gaseous SiCl(NCO)⁺, doublet, cation of: chloro(isocyanato)silicon by ωB97X-D3(BJ) -> Si partial atomic charge (Hirshfeld) 0.76 e, Cl partial atomic charge (Hirshfeld) 0.13 e, Hirshfeld charge on the isocyanato ligand 0.11 e, Hirshfeld spin population on the Si atom 0.69, Hirshfeld spin population on the Cl atom 0.16, Hirshfeld spin population on the isocyanato ligand 0.14
gaseous Si(iBu)F3⁺, doublet, cation of: trifluoro(isobutyl)silane by ωB97X-D3(BJ) -> Si partial atomic charge (Hirshfeld) 0.70 e, Hirshfeld charge on the isobutyl ligand 0.69 e, per-atom F Hirshfeld charge -0.13 e, Hirshfeld spin population on the Si atom 0.13, Hirshfeld spin population on the isobutyl ligand 0.80, Hirshfeld ρs per F atom 0.04
gaseous SiH2(NHMe2), name: (dimethylamine)dihydridosilicon by ωB97X-D3(BJ) -> Si partial atomic charge (Hirshfeld) -0.09 e, Hirshfeld charge of each terminal hydrogen attached directly to the central silicon -0.13 e, Hirshfeld charge on the dimethylamine ligand 0.35 e
gaseous SiF2(OMe)⁻, singlet, anion of: difluoro(methoxo)silicon by ωB97X-D3(BJ) -> Si partial atomic charge (Hirshfeld) -0.04 e, per-atom F Hirshfeld charge -0.30 e, q_Hirshfeld(OMe) -0.35 e
gaseous SiF(NH2)⁻, doublet, anion of: amidofluorosilicon by ωB97X-D3(BJ) (remark: the ion is at best metastable) -> Si partial atomic charge (Hirshfeld) -0.37 e, F partial atomic charge (Hirshfeld) -0.33 e, amido ligand charge (Hirshfeld) -0.29 e, Hirshfeld spin population on the Si atom 0.85, Hirshfeld spin population on the F atom 0.06, Hirshfeld Nα − Nβ for the amido ligand 0.09
gaseous SiH(NMe2)3⁺, doublet, cation of: tris(dimethylamino)silane (3DMAS) by ωB97X-D3(BJ) -> Si partial atomic charge (Hirshfeld) 0.48 e, Hirshfeld partial charge on the terminal hydrogen bound to the central silicon -0.06 e, least positive Hirshfeld partial charge on a dimethylamido (NMe2) ligand 0.04 e, highest Hirshfeld charge on an NMe2 ligand 0.28 e, Hirshfeld spin population on the Si atom 0.01, net Hirshfeld spin population at the lone H ligand of the central Si 0.00
gaseous SiS2, name: silicon disulfide by ωB97X-D3(BJ) -> Si partial atomic charge (Hirshfeld) 0.42 e, per-atom S Hirshfeld charge -0.21 e
gaseous SiBr2I2⁺, doublet, rearranged, cation of: dibromodiiodosilane by ωB97X-D3(BJ) -> Si partial atomic charge (Hirshfeld) 0.26 e, per-atom Br Hirshfeld charge 0.07 e, per-atom I Hirshfeld charge 0.30 e, Hirshfeld spin population on the Si atom 0.01, Hirshfeld ρs per Br atom 0.00, Hirshfeld ρs per I atom 0.50
gaseous Si(SH)2⁻, doublet, anion of: bis(sulfanyl)silicon by ωB97X-D3(BJ) -> Si partial atomic charge (Hirshfeld) -0.33 e, Hirshfeld partial charge on each hydrosulfide ligand -0.33 e, Hirshfeld spin population on the Si atom 0.79, Hirshfeld spin population on each sulfanyl ligand 0.11
gaseous SiF3(NEt2), name: (diethylamino)trifluorosilane by ωB97X-D3(BJ) -> Si partial atomic charge (Hirshfeld) 0.59 e, per-atom F Hirshfeld charge -0.19 e, Hirshfeld charge on the NEt2 ligand -0.01 e
gaseous SiBr4⁺, doublet, cation of: silicon tetrabromide by ωB97X-D3(BJ) -> Si partial atomic charge (Hirshfeld) 0.32 e, lowest Br Hirshfeld atomic charge 0.10 e, highest Hirshfeld charge on any Br atom 0.25 e, Hirshfeld spin population on the Si atom 0.01, minimum Hirshfeld spin population on any Br atom 0.00, highest Br Hirshfeld spin population 0.50
gaseous SiH3(dmp), name: (3-dimethylaminopropyl)silane by ωB97X-D3(BJ) -> Si partial atomic charge (Hirshfeld) 0.26 e, lowest Hirshfeld charge q(H) of any H atom bonded only to the central Si -0.11 e, maximum Hirshfeld charge among terminal H ligands on the Si center -0.09 e, Hirshfeld charge on the 3-dimethylaminopropyl ligand 0.02 e
gaseous Si(nPr)Cl3, name: trichloro(propyl)silane by ωB97X-D3(BJ) -> Si partial atomic charge (Hirshfeld) 0.36 e, Hirshfeld charge on the propyl ligand -0.02 e, per-atom Cl Hirshfeld charge -0.11 e
gaseous SiMe3(O2CH), name: (formato)trimethylsilane by ωB97X-D3(BJ) -> Si partial atomic charge (Hirshfeld) 0.45 e, Hirshfeld charge on each CH3 ligand -0.07 e, Hirshfeld charge on the formato ligand -0.23 e
gaseous SiEtCl⁺, doublet, cation of: chloro(ethyl)silicon by ωB97X-D3(BJ) -> Si partial atomic charge (Hirshfeld) 0.67 e, charge on the ethyl moiety from Hirshfeld population analysis 0.22 e, Cl partial atomic charge (Hirshfeld) 0.10 e, Hirshfeld spin population on the Si atom 0.65, Hirshfeld spin population on the ethyl ligand 0.24, Hirshfeld spin population on the Cl atom 0.11
gaseous SiF3(NCO)⁻, doublet, anion of: trifluoro(isocyanato)silane by ωB97X-D3(BJ) -> Si partial atomic charge (Hirshfeld) 0.52 e, per-atom F Hirshfeld charge -0.23 e, Hirshfeld charge on the isocyanato ligand -0.82 e, Hirshfeld spin population on the Si atom 0.05, Hirshfeld ρs per F atom 0.00, Hirshfeld spin population on the isocyanato ligand 0.95
gaseous Si(iPr)F2⁻, singlet, anion of: difluoro(isopropyl)silicon by ωB97X-D3(BJ) -> Si partial atomic charge (Hirshfeld) -0.07 e, Hirshfeld charge q(iPr) -0.34 e, per-atom F Hirshfeld charge -0.30 e
gaseous Si(nPr)F3⁺, doublet, cation of: trifluoro(propyl)silane by ωB97X-D3(BJ) -> Si partial atomic charge (Hirshfeld) 0.73 e, Hirshfeld charge on the propyl ligand 0.64 e, per-atom F Hirshfeld charge -0.12 e, Hirshfeld spin population on the Si atom 0.15, Hirshfeld spin population on the propyl ligand 0.76, Hirshfeld ρs per F atom 0.04
gaseous SiH3(hfac)⁺, doublet, in loosely held pieces, cation of: (hexafluoroacetylacetonato)silane by ωB97X-D3(BJ) -> Si partial atomic charge (Hirshfeld) 0.60 e, Hirshfeld spin population on the Si atom 0.07
gaseous SiMe2Et⁻, singlet, anion of: ethyldimethylsilicon by ωB97X-D3(BJ) -> Si partial atomic charge (Hirshfeld) -0.17 e, Hirshfeld charge on each CH3 ligand -0.27 e, charge on the ethyl moiety from Hirshfeld population analysis -0.30 e
gaseous SiF3Cl⁻, doublet, anion of: chlorotrifluorosilane by ωB97X-D3(BJ) -> Si partial atomic charge (Hirshfeld) 0.24 e, lowest F Hirshfeld atomic charge -0.30 e, highest Hirshfeld charge on any F atom -0.26 e, Cl partial atomic charge (Hirshfeld) -0.41 e, Hirshfeld spin population on the Si atom 0.63, minimum Hirshfeld spin population on any F atom 0.03
gaseous SiFBrI2, name: bromofluorodiiodosilane by ωB97X-D3(BJ) -> Si partial atomic charge (Hirshfeld) 0.29 e, F partial atomic charge (Hirshfeld) -0.18 e, Br partial atomic charge (Hirshfeld) -0.06 e, per-atom I Hirshfeld charge -0.03 e
gaseous SiF4(py), name: tetrafluoro(pyridine)silicon by ωB97X-D3(BJ) -> Si partial atomic charge (Hirshfeld) 0.55 e, lowest F Hirshfeld atomic charge -0.24 e, highest Hirshfeld charge on any F atom -0.21 e, Hirshfeld charge on the pyridine ligand 0.30 e
gaseous SiOFBr⁺, doublet, cation of: bromofluorooxosilicon by ωB97X-D3(BJ) -> Si partial atomic charge (Hirshfeld) 0.83 e, O partial atomic charge (Hirshfeld) -0.03 e, F partial atomic charge (Hirshfeld) -0.08 e, Br partial atomic charge (Hirshfeld) 0.27 e, Hirshfeld spin population on the Si atom 0.05, Hirshfeld spin population on the O atom 0.90
gaseous SiMe3(OtBu)⁺, doublet, cation of: (tert-butoxy)trimethylsilane by ωB97X-D3(BJ) -> Si partial atomic charge (Hirshfeld) 0.54 e, least positive Hirshfeld charge on one methyl ligand 0.04 e, highest signed partial charge on one Me ligand (Hirshfeld partitioning) 0.29 e, t-butoxide ligand charge (Hirshfeld) 0.09 e, Hirshfeld spin population on the Si atom 0.13, minimum Hirshfeld spin population on a single methyl ligand 0.04
gaseous SiF4(NHMe2)⁺, doublet, in loosely held pieces, cation of: (dimethylamine)tetrafluorosilicon by ωB97X-D3(BJ) -> Si partial atomic charge (Hirshfeld) 0.71 e, lowest F Hirshfeld atomic charge -0.17 e, highest Hirshfeld charge on any F atom -0.15 e, Hirshfeld spin population on the Si atom 0.00, Hirshfeld ρs per F atom 0.00
gaseous SiHF2Br⁺, doublet, cation of: bromodifluorosilane by ωB97X-D3(BJ) -> Si partial atomic charge (Hirshfeld) 0.69 e, H partial atomic charge (Hirshfeld) 0.02 e, per-atom F Hirshfeld charge -0.12 e, Br partial atomic charge (Hirshfeld) 0.53 e, Hirshfeld spin population on the Si atom 0.02, Hirshfeld spin population on the H atom 0.00
gaseous Si(OH)3(OMe), name: trihydroxy(methoxy)silane by ωB97X-D3(BJ) -> Si partial atomic charge (Hirshfeld) 0.57 e, partial charge per OH ligand by Hirshfeld partitioning -0.14 e, q_Hirshfeld(OMe) -0.15 e
gaseous SiCl3(NHtBu)⁺, doublet, cation of: (tert-butylamino)trichlorosilane by ωB97X-D3(BJ) -> Si partial atomic charge (Hirshfeld) 0.43 e, per-atom Cl Hirshfeld charge 0.00 e, Hirshfeld charge on the tert-butylamido ligand 0.58 e, Hirshfeld spin population on the Si atom 0.04, Hirshfeld ρs per Cl atom 0.02, Hirshfeld spin population on the tert-butylamido ligand 0.91
gaseous SiF2(SH)⁻, singlet, anion of: difluoro(sulfanyl)silicon by ωB97X-D3(BJ) -> Si partial atomic charge (Hirshfeld) -0.06 e, per-atom F Hirshfeld charge -0.30 e, total Hirshfeld charge of the mercapto group -0.35 e
gaseous SiS⁺, doublet, cation of: silicon monosulfide by ωB97X-D3(BJ) -> Si partial atomic charge (Hirshfeld) 0.76 e, S partial atomic charge (Hirshfeld) 0.24 e, Hirshfeld spin population on the Si atom 0.14, Hirshfeld spin population on the S atom 0.86
gaseous SiPh(OMe)2, name: dimethoxo(phenyl)silicon by ωB97X-D3(BJ) -> Si partial atomic charge (Hirshfeld) 0.36 e, Hirshfeld charge on the phenyl ligand -0.08 e, Hirshfeld charge on each methoxy ligand -0.14 e, Hirshfeld spin population on the Si atom 0.68, Hirshfeld spin population on the phenyl ligand 0.11, spin population per OMe ligand (Hirshfeld) 0.1